{"compound": "cubic rocksalt (B1) GaN with zinc and titanium substituting 12.5% and 12.5% of the cations, respectively", "system": "stress-free, one quasi-random Ga36Zn6Ti6N48 cell", "method": "HSE06 on r²SCAN+rVV10 geometries", "remark": "this method missed its lab check", "calculated E_gap (counting any defect levels) [eV]": 2.31}
{"compound": "amorphous InGaZnO4", "system": "O atom (bonded to 1 In and 3 Zn; 3.35 Å from the defect) at interstitial H (charge +1; as a hydroxyl; nearest metals Zn at 2.3 Å, Zn at 2.6 Å, Zn at 2.6 Å, Zn at 2.7 Å and Ga at 2.8 Å)", "method": "r2SCAN", "remark": "such values missed their lab check; a learned potential made the glass", "¹⁷O QCC (C_Q) [MHz]": 3.48, "asymmetry parameter η of the electric field gradient tensor": 0.85}
{"compound": "amorphous Al2O3 surface with an OH density of 7.2 nm⁻²", "system": "reaction [C2H3O2]* + Mo(cht)(CO)3 → [C2H3O2]Mo(cht)(CO)2* + CO (Mo(cht)(CO)3 = tricarbonyl(cycloheptatriene)molybdenum) at a full inhibitor layer of acetic acid (bound by AcOH + OH* → C2H3O2* + H2O; 5.4 per nm²), 1.11 nm² cell, gas at 10 Pa", "method": "transition-state theory on optB88-vdW//r²SCAN+rVV10", "remark": "not checked against measurements; an unconfirmed saddle; one patch of a glass that a learned potential made; the reference layer relaxed to a lower form; the slab has a lower form; with estimated vibrations", "Arrhenius activation energy at 250 °C, relative to the adsorbed state [eV]": 1.67, "base-10 logarithm of the unimolecular rate constant from the adsorbed state in s⁻¹ at 250 °C": -2.7, "log10(k_−1/s⁻¹) for the reverse step at 250 °C": 8.0, "log10 of the reactive uptake coefficient at 250 °C": -13.2}
{"compound": "Cu (copper)", "space_group": "Fm-3m, #225", "system": "Cu-site Au at the (111) ISF", "method": "r2SCAN", "remark": "not checked against measurements", "segregation energy at the site closest to the fault plane (negative = bound) [eV]": -0.012}
{"compound": "amorphous InGaZnO_x (In/Ga/Zn molar ratio 2/1/2)", "system": "O atom (of a hydroxyl; neighbours Zn at 2.09 Å (which has 4 O), In at 2.19 Å (6 O), In at 2.20 Å (6 O); H at 0.998 Å; 1.0 Å from the defect) at interstitial H (charge +1; as a hydroxyl; nearest metals In at 2.6 Å, Zn at 2.7 Å, In at 2.7 Å, In at 2.7 Å and In at 2.8 Å), 1 eV broadening, energy scale calibrated to ZnO's measured peak", "method": "LAK with a full core hole on r²SCAN geometries", "remark": "such values missed their lab check; a learned potential made the glass", "E_onset (O K-edge, σ = 0.25 Mb) [eV]": 533.31, "O K-edge XAS centroid (528–548 eV) [eV]": 539.50, "photon energy of the 1st of 2 absorption maxima at the oxygen K edge [eV]": 535.4, "position of the 2nd of 2 oxygen K-edge absorption peaks [eV]": 539.3}
{"compound": "gaseous MgFCl", "system": "name: chlorofluoromagnesium", "method": "ωB97M-V//ωB97X-D3(BJ)", "chlorine 3p content of the orbital vacated by vertical electron removal [%]": 98, "rms radius of the orbital vacated by ionization without geometry relaxation [Å]": 1.2}
{"compound": "a free-standing (011) film of 4 cation layers cut from polar orthorhombic (Pca21) Hf0.5Zr0.5O2", "system": "polar axis c, Hf and Zr in alternate planes, 1×2 cell, with 1 × (O²⁻ added on the positive face and O²⁻ taken off on the negative face) per 75 Å² cell, faces named by its polarization as cut", "method": "r²SCAN+rVV10", "remark": "not checked against measurements; the film left that phase as it relaxed, and what it became depends on the search", "mean M–(μ_2-O) bond distance on the face with positive bound charge [Å]": 2.00, "average Bader charge of 2-fold coordinated O on the positive polar surface [e]": -1.22, "mean M–(μ_3-O) bond distance on the face with positive bound charge [Å]": 2.11, "average Bader charge of 3-fold coordinated O on the positive polar surface [e]": -1.30}
{"compound": "the gas-phase dissociative ionization e⁻ + SiH3Ph → SiH2Ph⁺ + H + 2 e⁻", "method": "ωB97M-V//ωB97X-D3(BJ)", "remark": "not checked against measurements", "thermodynamic energy threshold E_thr at 0 K [eV]": 10.53}
{"compound": "amorphous In-Ga-Zn oxide (In:Ga:Zn = 1:1:2)", "system": "O atom (bonded to 1 Ga and 2 Zn; 3.16 Å from the defect) at interstitial H (charge -1; as a hydroxyl; nearest metals Zn at 2.5 Å, Zn at 2.6 Å, Ga at 2.9 Å, In at 3.4 Å and Ga at 3.5 Å)", "method": "r2SCAN", "remark": "not checked against measurements; a learned potential made the glass; metals trap two of the electrons, and in HSE06 such forms are almost never as stable as charge +1; without the cell's charged background, about 0.2 eV higher per unit of positive charge; with the core hole its sign may differ", "ΔE_B(O 1s, initial state) with respect to the pristine-film O average [eV]": -0.42, "O 1s binding energy shift in the initial-state approximation, relative to the same atom without the defect [eV]": 0.08}
{"compound": "isolated HfO2(110) slab of 3 cation layers cleaved from the bulk polar orthorhombic Pmn21 phase", "system": "indexed on a 3.4 × 5.1 × 3.8 Å cell, bare", "method": "HSE06 on r²SCAN+rVV10 geometries", "remark": "not checked against measurements; the k-mesh can miss a band edge", "depth of the bulk conduction band minimum below the mean vacuum level of the two faces [eV]": 2.42}
{"compound": "amorphous In-Zn oxide (In:Zn = 1:3)", "system": "Zn atom (neighbours O at 1.95, 1.98 and 2.04 Å; nearest metal Zn at 2.81 Å; 1.84 Å from the defect) with the most spin in its sphere at an O vacancy (charge +1; the missing O was bonded to 2 In and 2 Zn; nearest metals Zn at 1.8 Å, In at 2.1 Å, Zn at 2.2 Å, In at 2.9 Å and Zn at 3.0 Å)", "method": "r2SCAN", "remark": "not checked against measurements; a learned potential made the glass; it may ionize in a larger cell; the isotropic part lacks core polarization; this form is never the stable one in HSE06", "isotropic ⁶⁷Zn hyperfine coupling constant [MHz]": 294, "smallest-magnitude principal value of the ⁶⁷Zn hyperfine tensor [MHz]": 285, "intermediate-magnitude principal component of the zinc-67 hyperfine interaction [MHz]": 286, "largest-magnitude principal value of the ⁶⁷Zn hyperfine tensor [MHz]": 310}
{"compound": "α-AlF3(01-12) at the pentacoordinated surface site", "system": "reaction Al* + 3 F* + 3 SiH4(g) → Al vacancy + AlH3(g) + 3 SiH3F(g) at a top Al atom (originally bonded to 5 F), 1.92 nm² cell", "method": "r²SCAN+rVV10", "remark": "this method missed its lab check on which materials etch", "overall reaction energy per atom removed [eV]": 7.57}
{"compound": "CCC on Co/Si-terminated CoSi(100)", "method": "rev-vdW-DF2", "remark": "this method missed its lab check", "formation energy with CH4(g) and H2(g) as reference states [eV]": 5.83}
{"compound": "isolated neutral Na–Cs diatomic system", "system": "lowest electronic state found, relative to the separate atoms", "method": "scalar-relativistic PBE0", "remark": "not checked against measurements", "interaction energy ΔE_int at 0.2 Å [eV]": 10567.3, "interaction energy ΔE_int at 0.25 Å [eV]": 6516.9, "interaction energy ΔE_int at 0.3 Å [eV]": 4336.6, "interaction energy ΔE_int at 0.4 Å [eV]": 2138.8, "interaction energy ΔE_int at 0.45 Å [eV]": 1548.3, "interaction energy ΔE_int at 0.5 Å [eV]": 1150.0}
{"compound": "one adsorbed Mo atom on an Ta(110) substrate", "method": "PBEsol", "remark": "the same calculation in r2SCAN+rVV10 missed its lab check on metal adatoms", "adsorption energy referenced to the isolated gas-phase atom (negative if bound) [eV]": -5.882}
{"compound": "isolated neutral F–Xe diatomic system", "system": "lowest electronic state found", "method": "scalar-relativistic r²SCAN", "HOMO energy at 1.1 Å [eV]": -3.07, "HOMO energy at 1.2 Å [eV]": -3.16, "HOMO energy at 1.3 Å [eV]": -3.30, "HOMO energy at 1.4 Å [eV]": -3.52, "HOMO energy at 1.5 Å [eV]": -3.88, "HOMO energy at 1.6 Å [eV]": -4.35}
{"compound": "Mo (molybdenum)", "space_group": "Im-3m, #229", "system": "[0-11] step (for a miscut toward (100)) on the (211) surface, unreconstructed, one layer high, from the vicinal (12 5 5) surface with terraces 15.3 Å wide", "method": "PBEsol", "remark": "such dipoles came out smaller than the few measured ones", "step-induced dipole moment μ per edge repeat (μ > 0 lowers the work function) [D]": 0.142}
{"compound": "reaction Pt(CH3)3(Cp)* + H* → Pt(CH3)2(Cp)* + CH4* on Si-terminated PtSi(011) (axes b < a < c)", "method": "rev-vdW-DF2", "remark": "this method puts whole depositions too far uphill", "Δ_rE for separately adsorbed species [eV]": -1.91}
{"compound": "parallel heterobilayer of PtSe2 on GaSe with AbbA CaB stacking", "system": "sites lettered from the bottom, anions in capitals, strained to a common lattice", "method": "optB86b-vdW", "remark": "not checked against measurements", "VB edge position relative to E_vac on the upper side [eV]": -5.576, "CBM vs. vacuum (top surface) [eV]": -4.487}
{"compound": "Mo(OH)Cl2 on Mo/N-terminated β-Mo2N(001)", "method": "rev-vdW-DF2", "remark": "some starts fell apart, so it may be short-lived", "shortest bond between an Mo atom of the adsorbate and an Mo atom of the surface [Å]": 2.32, "minimum bond length from adsorbed-species chlorine to surface molybdenum [Å]": 2.46, "minimum bond length from adsorbed-species oxygen to surface molybdenum [Å]": 2.12, "d_max(Mo-Cl) within the adsorbate [Å]": 2.81, "adsorbate Mo–O bond length [Å]": 2.05, "adsorbate O–H bond length [Å]": 0.98}
{"compound": "4H-carborundum", "space_group": "P63mc, #186", "system": "B_Si-O_C associate, 4H polytype, charge 0, spin 1/2, on the hexagonal site of C and the quasi-cubic site of Si, about Cs symmetry, nucleus: O with 3 Si at 1.83 to 1.85 Å, part of the defect, 2.79 Å from the atom with the most spin", "method": "r²SCAN on HSE06 geometries", "¹⁷O nuclear quadrupole coupling e²Qq/h [MHz]": 6.44, "spin-up minus spin-down electron count in the atom's Voronoi cell [electrons]": 0.028}
{"compound": "SiO2(101) (α-cristobalite, 4.9 Cl/nm²)", "system": "etch step (*O)3SiCl + HF(g) + NH3(g) → (*O)3SiF + HCl(g) + NH3(g) (HF replacing Cl, with NH3 as the proton's relay), 1.63 nm² cell", "method": "HSE06-D3(BJ)//r²SCAN+rVV10", "remark": "not checked against measurements", "co-adsorption energy of the two reactant molecules (negative if bound) [eV]": -0.92, "net energy change from isolated reactants to isolated products [eV]": -0.42}
{"compound": "the gas-phase ion-pair formation e⁻ + GaClI2 → GaClI⁺ + I⁻ + e⁻", "method": "B2GP-PLYP-D3(BJ)//ωB97X-D3(BJ)", "remark": "not checked against measurements", "thermodynamic energy threshold E_thr at 0 K [eV]": 7.63}
{"compound": "monoclinic (P21/c) Hf0.5Zr0.5O2 with Ce on 3.12% of the cation sites", "system": "stress-free, one quasi-random Zr16Hf15CeO64 cell", "method": "r2SCAN", "min(a_pc, b_pc, c_pc) [Å]": 5.149, "intermediate-length cell edge in the pseudocubic setting [Å]": 5.214, "longest pseudocubic lattice constant [Å]": 5.325}
{"compound": "Ne/1H-MoS2 (one Ne atom, free-standing monolayer, one top-side V_S)", "method": "RPBE-D3(0) on r²SCAN+rVV10 geometries", "remark": "r2SCAN+rVV10 missed its lab check on the few such cases measured; partly strain, at r2SCAN+rVV10's lattice constant", "potential energy at the permeation saddle point relative to infinite gas–sheet separation [eV]": 8.64, "barrier to pass through the sheet from its physisorption well on the upper side [eV]": 8.69}
{"compound": "CH4* on Si-terminated Mo5Si3(110)", "method": "RPBE//rev-vdW-DF2", "remark": "the same calculation in rev-vdW-DF2 missed its lab check", "binding energy to the surface (negative if bound) [eV]": 0.06}
{"compound": "second intermediate in the aqueous cleavage of the Si-N bond of SiF-NH at a corner of the cage Si4(NH)6, whose other corners bear H (a cluster model of silicon nitride) by OH⁻", "system": "3 further explicit waters, etchant at 1 mol/L, associative path; at this point: adduct", "method": "B3LYP-D4/C-PCM", "silicon–nitrogen separation along the bond to the leaving group [Å]": 2.037, "silicon–oxygen distance in the new bond [Å]": 1.680, "entering group–reaction centre–leaving group bond angle [deg]": 83}
{"compound": "tetragonal P42/nmc HfO2 containing 12.5 Al atoms per 100 cation sites and 3.12 compensating vacancies per 100 O sites (dopants successively filling adjacent cation sheets normal to the polar phase's [010] direction)", "system": "stress-free, Hf28Al4O62 cell", "method": "LDA", "remark": "not checked against measurements", "min(a_pc, b_pc, c_pc) [Å]": 4.962, "intermediate-length cell edge in the pseudocubic setting [Å]": 5.001, "longest pseudocubic lattice constant [Å]": 5.053}
{"compound": "Al7N8Sc", "space_group": "Cm, #8", "system": "Ru_Sc, an ordered alloy", "method": "HSE06", "remark": "less sure for a partly filled d or f shell; the host's gap may be too narrow", "(−/2−) charge transition level above the VBM [eV]": 4.32, "(−/2−) charge transition level below the CBM [eV]": 1.05}
{"compound": "gaseous HfCp2Cl2", "system": "name: dichlorobis(cyclopentadienyl)hafnium", "method": "ωB97X-D3(BJ)", "shortest centre–ligand Hf–C bond distance [Å]": 2.483, "longest center-to-ligand Hf–C distance [Å]": 2.521, "hafnium–chlorine distance (centre to ligand) [Å]": 2.407, "θ(Cl–Hf–Cl) [deg]": 99, "smallest angle at Hf between Cl and a Cp ring centroid [deg]": 106, "maximum Cl–Hf–Cp_cent angle [deg]": 107}
{"compound": "gaseous IrCl3", "system": "name: iridium trichloride", "method": "B2GP-PLYP-D3(BJ)//ωB97X-D3(BJ)", "remark": "not checked against measurements", "IE_v [eV]": 9.62, "vertical electron affinity [eV]": 3.15}
{"compound": "amorphous InGaZnO_x (In/Ga/Zn molar ratio 4/2/3)", "system": "Ga atom (bonded to 4 O; 3.58 Å from the defect) at an O vacancy holding two H (charge +2; as one H on metal and a hydroxyl; the missing O was bonded to 3 In; nearest metals In at 2.1 Å, In at 2.5 Å, Zn at 2.8 Å, In at 2.9 Å and Zn at 3.4 Å)", "method": "HSE06 on r²SCAN geometries", "remark": "such values missed their lab check; a learned potential made the glass", "⁷¹Ga quadrupolar coupling constant C_Q [MHz]": 16.5}